Calculated properties

Within HSE06 on r2SCAN geometries, an O atom (bonded to 2 Ga and 2 Zn; 3.14 Å from the defect) at an O vacancy (charge 0; the missing O was bonded to 1 In and 3 Ga; nearest metals Ga at 1.8 Å, Ga at 2.3 Å, Ga at 2.3 Å, In at 2.4 Å and Ga at 3.6 Å) in amorphous-phase InGaZnO4 (remark: such values missed their lab check; a learned potential made the glass; it may ionize in a larger cell) is found to have a ¹⁷O NMR quadrupolar coupling parameter C_Q of -4.43 MHz.
Within LAK on r2SCAN geometries, an O atom (bonded to 2 In and 2 Zn; 3.80 Å from the defect) at an O vacancy holding one H (charge +1; as H on metal; the missing O was bonded to 2 In and 1 Zn; nearest metals Zn at 1.9 Å, In at 1.9 Å, In at 2.1 Å, Zn at 3.4 Å and Zn at 3.5 Å) in amorphous In-Zn-O with In:Zn = 1:1 (remark: such values missed their lab check; a learned potential made the glass) is found to have a ¹⁷O NMR quadrupolar coupling parameter C_Q of -2.28 MHz.
Within r²SCAN, an O atom (bonded to 2 In and 1 Zn; 3.10 Å from the defect) at an O vacancy (charge 0; the missing O was bonded to 1 In, 1 Ga and 2 Zn; nearest metals Ga at 1.7 Å, In at 1.8 Å, Zn at 1.9 Å, Zn at 2.8 Å and Zn at 2.9 Å) in a-InGaZnO (In:Ga:Zn = 5:1:6) (remark: such values missed their lab check; a learned potential made the glass) is found to have a ¹⁷O NMR quadrupolar coupling parameter C_Q of 4.81 MHz and a η (EFG) of 0.19.
Within HSE06 on r2SCAN geometries, an O atom (bonded to 1 Ga and 2 Zn; 2.91 Å from the defect) at an O vacancy holding two H (charge +2; as one H on metal and a hydroxyl; the missing O was bonded to 2 Ga and 1 Zn; nearest metals Ga at 1.8 Å, Zn at 1.9 Å, Ga at 2.0 Å, Ga at 3.2 Å and Ga at 3.4 Å) in a-InGaZnO (In:Ga:Zn = 1:1:4) (remark: such values missed their lab check; a learned potential made the glass; the sign means little, as η is near 1) is found to have a ¹⁷O NMR quadrupolar coupling parameter C_Q of -4.47 MHz.
Within HSE06 on r2SCAN geometries, an O atom (bonded to 2 In, 1 Ga and 1 Zn; 3.63 Å from the defect) at interstitial H (charge -1; as a hydroxyl; nearest metals Ga at 2.4 Å, In at 2.6 Å, Zn at 2.7 Å, In at 2.7 Å and In at 2.9 Å) in a-InGaZnO (In:Ga:Zn = 3:1:2) (remark: such values missed their lab check; a learned potential made the glass; metals trap two of the electrons, and in HSE06 such forms are almost never as stable as charge +1; includes a lasting rearrangement of the glass) is found to have a ¹⁷O NMR quadrupolar coupling parameter C_Q of -2.22 MHz.
Within LAK on r2SCAN geometries, an O atom (bonded to 2 Ga and 2 Zn at 1.86 to 2.06 Å) in amorphous Ga-Zn-O with Ga:Zn = 2:1 (quenched, defect-free, sample ID 2) (remark: such values missed their lab check; a learned potential made the glass; the sign means little, as η is near 1) is found to have a ¹⁷O NMR quadrupolar coupling parameter C_Q of -2.40 MHz.
An O atom (bonded to 3 Ga at 1.81 to 2.31 Å) in amorphous In-Ga oxide (In:Ga = 1:5) (defect-free, quenched sample 2) was studied in LAK on r2SCAN geometries (remark: such values missed their lab check; a learned potential made the glass; the sign means little, as η is near 1), where its ¹⁷O NMR quadrupolar coupling parameter C_Q equals -4.66 MHz.
An O atom (bonded to 2 In and 1 Zn; to 3 In and 1 Zn without the defect; 2.83 Å from the defect) at an O vacancy (charge 0; the missing O was bonded to 3 In and 1 Zn; nearest metals In at 1.7 Å, In at 1.9 Å, Zn at 2.2 Å, In at 2.7 Å and In at 3.5 Å) in a-InGaZnO (In:Ga:Zn = 5:1:3) was studied in LAK on r2SCAN geometries (remark: such values missed their lab check; a learned potential made the glass), where its ¹⁷O NMR quadrupolar coupling parameter C_Q equals -2.56 MHz.